Simulation summary

hexagonal Au<sub>5</sub>Sr in #191 / HSE06 / lowest ω<sub>opt</sub>(Γ) (< 0 if imaginary) 41.89 cm⁻¹
trigonal BrKO<sub>6</sub>Pd in #149 / r2SCAN / ε<sub>s</sub> 8
trigonal HfInNZr in #164 / MACE-MPA-0 (machine-learned potential) / shear modulus (VRH average) 72.98 GPa / VRH Young's modulus 187.7 GPa / elastic tensor component C<sub>11</sub> 229.3 GPa / elastic tensor component C<sub>12</sub> 85.34 GPa / elastic tensor component C<sub>13</sub> 108.7 GPa / elastic tensor component C<sub>33</sub> 260.1 GPa
tetragonal N<sub>2</sub>SrTi in #122 / r2SCAN / heat of formation -1.5 eV/atom
ZnTeO4 in P2/c / mBJ (remark: doubtful) / hole effective mass (harmonic mean over directions) 1.711 m₀
rhombohedral MgSe<sub>2</sub>Sr in #160, on the lattice of CaMgSe2 / r2SCAN / nearest-neighbor distance averaged over all atoms 2.786 Å / average nearest-neighbor distance at the 6-coordinate Sr site 3.019 Å
tetragonal ordered Ge<sub>0.125</sub>Si<sub>0.875</sub>C in #115, on the lattice of SnSi7C8 / DD-RSH-CAM / computed minimum direct band gap 2.500 eV
LuSbI6 in C2, monoclinic, (001)-plane biaxial strain: +2%, cell clamped out of plane / optB88-vdW / ΔE vs. the undeformed cell 3.291 meV per atom / mean biaxial stress (tension positive) 0.601 GPa
tetragonal Ru<sub>3</sub>Si<sub>2</sub>Zn in #123 / PBEsol / ρλ figure of merit for basal-plane transport 6.559 10⁻¹⁶ Ω m² / ρ<sub>0λ</sub> along c 12.88 10⁻¹⁶ Ω m² / ν<sub>VRH</sub> 0.307 / longitudinal acoustic velocity (polycrystalline average) 6.420 km/s / aggregate shear-wave velocity V<sub>S</sub> 3.385 km/s / Debye temperature Θ<sub>D</sub> from the average sound velocity 484.2 K
trigonal SSeZr in #156, +3% biaxial strain in the (0001) plane / r2SCAN+rVV10 / volume per atom 25 Å^3/atom
hexagonal AuZn<sub>4</sub>Zr in #191, +1.6% biaxial strain in the (11-20) plane / r2SCAN / DOS within ~0.2 eV of E<sub>F</sub> 0.393 states/eV per atom / ΔE vs. the undeformed cell 5.394 meV per atom / mean biaxial stress (tension positive) 3.172 GPa
monoclinic GeHfSiZr<sub>3</sub> in #5 / PBEsol / volume per atom 19 Å^3/atom
rhombohedral HfO<sub>6</sub>Sc<sub>2</sub>Zn in #146 / r2SCAN+D3(BJ) (remark: without LO-TO splitting) / ω<sub>max</sub>(Γ) 684 cm⁻¹
rhombohedral BrIPb in #166, at 1 GPa / rVV10 (remark: without LO-TO splitting) / ω<sub>max</sub>(Γ) 138 cm⁻¹
tetragonal BeSe<sub>2</sub>Zn in #115, +2% uniaxial strain along [001], other dimensions held / r2SCAN / ΔE vs. the undeformed cell 2.545 meV per atom / axial stress under uniaxial loading (tensile positive) 2.139 GPa
trigonal Cu<sub>9</sub>LiPd<sub>2</sub> in #164 / r2SCAN+rVV10 / heat of formation -0.1 eV/atom
rhombohedral CdLi<sub>2</sub>Sb<sub>2</sub>Zn in #160 / r2SCAN / hole effective mass (harmonic mean over directions) 0.137 m₀
Au3Ag2 in C2/m, -2.4% biaxial strain in the (001) plane / LDA / DOS within ~0.2 eV of E<sub>F</sub> 0.274 states/eV per atom
tetragonal Al<sub>3</sub>Au<sub>4</sub> in #139, +3.6% shear strain between [110] and [001] / PBEsol / DOS within ~0.2 eV of E<sub>F</sub> 0.153 states/eV per atom / ΔE vs. the undeformed cell 3.164 meV per atom / shear component of the stress tensor 1.816 GPa
monoclinic CuGe<sub>3</sub>NiO<sub>8</sub> in #8 / SOGGA (remark: doubtful: the gap is so narrow that the bands may be inverted) / electron band mass 3.88 m₀
Ti3MoIr2 in Cmmm, -0.5% biaxial strain in the (001) plane / PBEsol / lowest ω<sub>opt</sub>(Γ) (< 0 if imaginary) 112.6 cm⁻¹
InCu4Sn in F-43m, on the lattice of AgCu4Sn / WC / DOS within ~0.2 eV of E<sub>F</sub> 0.230 states/eV per atom
hexagonal chromium mononitride in #187 / r2SCAN / DOS within ~0.2 eV of E<sub>F</sub> 0.691 states/eV per atom / average Fermi velocity 3.368 10⁵ m/s / shear modulus (VRH average) 248.4 GPa / VRH Young's modulus 615.6 GPa / elastic tensor component C<sub>11</sub> 724.8 GPa / elastic tensor component C<sub>12</sub> 189.0 GPa [experimental value: CrN (B1-NaCl, Fm-3m): Young's modulus 400 GPa]
stannite Ag<sub>2</sub>S<sub>4</sub>SiZn / PBEsol / volume per atom 20 Å^3/atom
monoclinic BHS in #11, on the lattice of BSF / rev-vdW-DF2 (remark: without LO-TO splitting) / ω<sub>max</sub>(Γ) 2578 cm⁻¹
tetragonal NbSiTi in #129 / HSE06 (remark: doubtful: the cell is unstable against strain in DFT) / elastic tensor component C<sub>11</sub> 177.0 GPa / elastic tensor component C<sub>12</sub> 210.7 GPa / elastic tensor component C<sub>13</sub> 86.52 GPa / elastic tensor component C<sub>33</sub> 368.4 GPa / elastic tensor component C<sub>44</sub> 81.60 GPa
tetragonal Mo<sub>8</sub>Ta in #139, at 4.5 GPa / LAK / DOS within ~0.2 eV of E<sub>F</sub> 0.459 states/eV per atom
tetragonal Ge<sub>4</sub>IrPt in #123 / MACE-MPA-0 (machine-learned potential) / volume per atom 18 Å^3/atom
rhombohedral BeP<sub>2</sub>Rb<sub>4</sub> in #166 / DSH / computed electronic band gap 2.3 eV
PdPtAgGa in I4/mmm, +1% biaxial strain in the (001) plane / r2SCAN / unit-cell edge length a 4.167 Å / unit-cell parameter c 14.19 Å / density 12.92 g/cm^3 / nearest-neighbor distance averaged over all atoms 2.658 Å / minimum first-shell distance around Pd 2.618 Å / longest Pd bond length in the first coordination shell 3.101 Å
Sn9Si in R3m, +3% biaxial strain in the (0001) plane, other dimensions held / PET-MAD-S 1.6 (machine-learned potential) / lowest ω<sub>opt</sub>(Γ) (< 0 if imaginary) 27.36 cm⁻¹
orthorhombic Ca<sub>2</sub>Cl<sub>2</sub>SiSr in #71 / PBEsol (remark: doubtful: it relaxed to a cell whose proportions differ from the given one's by over 8%) / computed electronic band gap 0.0 eV